Calculations on amorphous Si85Al15 oxynitride with 30% N with r2SCAN (remark: a learned potential made the glass) yield a formation energy per atom of -2.285 eV per atom.